formula & case & functional & remark & result \\
\hline
gas-phase dissociative ionization e⁻ + RhCp(N2) → Rh(N2)⁺ + Cp + 2 e⁻ & - & B2GP-PLYP-D3(BJ)//ωB97X-D3(BJ) & not checked against measurements; a ground state's spin is unsure & thermochemical reaction threshold ΔE(0 K) 10.57 eV \\
underdense amorphous InGaZnO$_4$ of density 5.53 g/cm³ & O atom (bonded to 2 In and 1 Ga at 1.89 to 2.11 Å), undefected host, quenched structure no. 2 & HSE06 on r2SCAN geometries & such values missed their lab check; a learned potential made the glass & ¹⁷O quadrupole coupling constant (C_Q) 4.92 MHz \\
amorphous In-Ga oxide (In:Ga = 2:1) & Ga atom (bonded to 4 O; 3.10 Å from the defect) at an O vacancy holding one H (charge +1; as H on metal; the missing O was bonded to 2 In and 1 Ga; nearest metals In at 1.9 Å, In at 2.1 Å, Ga at 2.6 Å, Ga at 3.1 Å and Ga at 3.3 Å) & LAK on r2SCAN geometries & such values missed their lab check; a learned potential made the glass & ⁷¹Ga C_Q 20.7 MHz \\
amorphous InZnO_x (In/Zn = 2/1) & O atom (bonded to 2 In and 1 Zn; 2.61 Å from the defect) at interstitial H (charge +1; as a hydroxyl; nearest metals Zn at 2.7 Å, In at 2.7 Å, In at 2.9 Å, Zn at 3.0 Å and In at 3.2 Å) & HSE06 on r2SCAN geometries & such values missed their lab check; a learned potential made the glass & ¹⁷O quadrupole coupling constant (C_Q) 5.45 MHz \\
gas-phase addition Mo((CH3)3CN)2(N(CH3)2)2 + H2O → Mo((CH3)3CNH)((CH3)3CN)(N(CH3)2)2(OH) & - & PBE0-D3(BJ)//ωB97X-D3(BJ) & not checked against measurements & enthalpy of reaction at 298 K -9.2 kJ/mol \\
w-Al$_{0.67}$Sc$_{0.33}$N:Ga with Ga at 8.33% of cation sites & (0001) film, 0% epitaxial strain, one Al$_{28}$Sc$_{16}$Ga$_4$N$_{48}$ SQS supercell & r2SCAN+rVV10 & - & mean basal-plane Born effective charge of Al (⊥ c) 2.64 e; mean Born dynamical charge of Al along [0001] or [001] (c axis) 2.76 e; mean basal-plane Born effective charge of Sc (⊥ c) 3.00 e; mean Born dynamical charge of Sc along [0001] or [001] (c axis) 3.25 e; mean basal-plane Born effective charge of Ga (⊥ c) 2.65 e; mean Born dynamical charge of Ga along [0001] or [001] (c axis) 2.85 e \\
single V adatom on a free-standing pristine 1H-MoS$_2$ monolayer & initial adsorption site, periodic layer of 81 atoms per supercell & r2SCAN+rVV10 & - & highest occupied eigenvalue aligned to the electrostatic vacuum potential on the atom's side -4.59 eV; bottom empty electronic level, measured from the vacuum level on the side where the atom sits -3.98 eV \\
wurtzite AlN with Ga on 4.17% of the cation sites and La on 4.17% of the cation sites & stress-free, one quasi-random Al44Ga2La2N48 cell & GGA-PBEsol & the same calculation in r2SCAN+rVV10 missed its lab check & electromechanical coupling coefficient k_t² 7.1 % \\